DFT results

C on O's site next to Nb on Hf's site in monoclinic HfO2 [P21/c] (in its lowest form at each charge) was studied in HSE (remark: the supercell may bias an open shell's anisotropy; not checked against measurements), where its lowest principal value of the elastic dipole (positive if it expands the crystal) (charge -2, Fermi level at the valence band top) equals 2.9 eV, its middle principal value of the elastic dipole (positive if it expands the crystal) (charge -2, Fermi level at the valence band top) equals 3.6 eV and its highest principal value of the elastic dipole (positive if it expands the crystal) (charge -2, Fermi level at the valence band top) equals 12.6 eV. The Fe–Li complex (Fe_Ga–Li_Ga) in beta-Ga2O3 (in its lowest form at each charge) was studied in r²SCAN (remark: the supercell may bias an open shell's anisotropy; not checked against measurements), where its lowest principal value of the elastic dipole (positive if it expands the crystal) (charge 0) equals -2.5 eV, its middle principal value of the elastic dipole (positive if it expands the crystal) (charge 0) equals 0.0 eV and its highest principal value of the elastic dipole (positive if it expands the crystal) (charge 0) equals 1.2 eV. The C–vacancy complex (C_Al–V_Al) in sapphire (Al2O3) (in its lowest form at each charge) was studied in HSEsol (remark: the spin is unsure; the supercell may bias an open shell's anisotropy; not checked against measurements), where its lowest principal value of the elastic dipole (positive if it expands the crystal) (charge 0) equals 0.8 eV, its middle principal value of the elastic dipole (positive if it expands the crystal) (charge 0) equals 3.1 eV and its highest principal value of the elastic dipole (positive if it expands the crystal) (charge 0) equals 17.5 eV. The Ge–vacancy complex (Ge_Si–V_C) in 4H-SiC [#186] (in its lowest form at each charge) was studied in HSE (remark: not checked against measurements), where its lowest principal value of the elastic dipole (positive if it expands the crystal) (charge 0) equals -9.6 eV, its middle principal value of the elastic dipole (positive if it expands the crystal) (charge 0) equals -5.7 eV and its highest principal value of the elastic dipole (positive if it expands the crystal) (charge 0) equals 16.8 eV. Within HSEsol, the F–Y complex (F_O–Y_Zr) in baddeleyite (ZrO2) (in its lowest form at each charge) (remark: the supercell may bias an open shell's anisotropy; not checked against measurements) is found to have a lowest principal value of the elastic dipole (positive if it expands the crystal) (charge +1, Fermi level at the valence band top) of 2.9 eV, a middle principal value of the elastic dipole (positive if it expands the crystal) (charge +1, Fermi level at the valence band top) of 8.3 eV and a highest principal value of the elastic dipole (positive if it expands the crystal) (charge +1, Fermi level at the valence band top) of 8.7 eV. The F–Y complex (F_O–Y_Ge) in alpha-quartz GeO2 [#152] (in its lowest form at each charge) was studied in HSE (remark: not checked against measurements), where its lowest principal value of the elastic dipole (positive if it expands the crystal) (charge 0) equals 2.1 eV, its middle principal value of the elastic dipole (positive if it expands the crystal) (charge 0) equals 5.9 eV and its highest principal value of the elastic dipole (positive if it expands the crystal) (charge 0) equals 8.7 eV. Within GGA-PBEsol, a Mo interstitial (Mo_i) in c-BN (in the lowest form on its migration path) (remark: a rival form or path lies close; not checked against measurements) is found to have a lowest principal value of the elastic dipole (positive if it expands the crystal) (charge +2, Fermi level at the valence band top) of 25.5 eV, a middle principal value of the elastic dipole (positive if it expands the crystal) (charge +2, Fermi level at the valence band top) of 39.9 eV and a highest principal value of the elastic dipole (positive if it expands the crystal) (charge +2, Fermi level at the valence band top) of 109.2 eV. Within r²SCAN, the Mn–H complex (Mn_Ga–H_i) in alpha-GaN (in its lowest form at each charge) (remark: not checked against measurements) is found to have a lowest principal value of the elastic dipole (positive if it expands the crystal) (charge +1, Fermi level at the valence band top) of 5.1 eV, a middle principal value of the elastic dipole (positive if it expands the crystal) (charge +1, Fermi level at the valence band top) of 10.1 eV and a highest principal value of the elastic dipole (positive if it expands the crystal) (charge +1, Fermi level at the valence band top) of 12.1 eV. Within DD-r²SCAN, the C–Hf complex (C_O–Hf_Si) in α-quartz SiO2 (in its lowest form at each charge) (remark: depends on the cell's size; the supercell may bias an open shell's anisotropy; not checked against measurements) is found to have a lowest principal value of the elastic dipole (positive if it expands the crystal) (charge +1, Fermi level at the valence band top) of -16.0 eV, a middle principal value of the elastic dipole (positive if it expands the crystal) (charge +1, Fermi level at the valence band top) of 5.0 eV and a highest principal value of the elastic dipole (positive if it expands the crystal) (charge +1, Fermi level at the valence band top) of 19.1 eV. The Ga–O complex (Ga_In–O_i) in c-In2O3 (in its lowest form at each charge) was studied in DD-r²SCAN (remark: not checked against measurements), where its lowest principal value of the elastic dipole (positive if it expands the crystal) (charge 0) equals -4.0 eV, its middle principal value of the elastic dipole (positive if it expands the crystal) (charge 0) equals -0.9 eV and its highest principal value of the elastic dipole (positive if it expands the crystal) (charge 0) equals 3.0 eV. Within HSE, an Ir interstitial (Ir_i) in cubic GaAs (in its lowest form at each charge) (remark: the spin is unsure) is found to have a lowest principal value of the elastic dipole (positive if it expands the crystal) (charge +1, Fermi level at the valence band top) of 4.6 eV, a middle principal value of the elastic dipole (positive if it expands the crystal) (charge +1, Fermi level at the valence band top) of 6.8 eV and a highest principal value of the elastic dipole (positive if it expands the crystal) (charge +1, Fermi level at the valence band top) of 14.6 eV. Within DD-r²SCAN, S on Ge's site next to Sn on Ge's site in diamond-cubic Ge [Fd-3m] (in its lowest form at each charge) is found to have a lowest principal value of the elastic dipole (positive if it expands the crystal) (charge +2, Fermi level at the valence band top) of 5.9 eV, a middle principal value of the elastic dipole (positive if it expands the crystal) (charge +2, Fermi level at the valence band top) of 7.1 eV and a highest principal value of the elastic dipole (positive if it expands the crystal) (charge +2, Fermi level at the valence band top) of 7.1 eV. The N–Nb complex (N_O–Nb_Sn) in rutile SnO2 (in its lowest form at each charge) was studied in r²SCAN (remark: the pair may not be bound; the supercell may bias an open shell's anisotropy; not checked against measurements), where its lowest principal value of the elastic dipole (positive if it expands the crystal) (charge +1, Fermi level at the valence band top) equals -0.8 eV, its middle principal value of the elastic dipole (positive if it expands the crystal) (charge +1, Fermi level at the valence band top) equals 1.5 eV and its highest principal value of the elastic dipole (positive if it expands the crystal) (charge +1, Fermi level at the valence band top) equals 2.3 eV. The Al–S complex (Al_C–S_C) in C [#227] (in its lowest form at each charge) was studied in DD-r²SCAN, where its lowest principal value of the elastic dipole (positive if it expands the crystal) (charge +1, Fermi level at the valence band top) equals 34.4 eV, its middle principal value of the elastic dipole (positive if it expands the crystal) (charge +1, Fermi level at the valence band top) equals 56.0 eV and its highest principal value of the elastic dipole (positive if it expands the crystal) (charge +1, Fermi level at the valence band top) equals 56.0 eV. Within DD-r²SCAN, Y on Hf's site next to Y on Hf's site in HfSiO4 [I41/amd] (in its lowest form at each charge) (remark: the supercell may bias an open shell's anisotropy; not checked against measurements) is found to have a lowest principal value of the elastic dipole (positive if it expands the crystal) (charge 0) of 23.8 eV, a middle principal value of the elastic dipole (positive if it expands the crystal) (charge 0) of 28.1 eV and a highest principal value of the elastic dipole (positive if it expands the crystal) (charge 0) of 35.6 eV. Within DD-r²SCAN, the Au–Li complex (Au_Si–Li_i) in diamond cubic Si (in its lowest form at each charge) (remark: the spin is unsure) is found to have a lowest principal value of the elastic dipole (positive if it expands the crystal) (charge 0) of 2.8 eV, a middle principal value of the elastic dipole (positive if it expands the crystal) (charge 0) of 2.8 eV and a highest principal value of the elastic dipole (positive if it expands the crystal) (charge 0) of 10.9 eV.